KInTe2 (space group I4/mcm, #140) by GW (G0W0 from PBE) => calculated electronic band gap 1.74 eV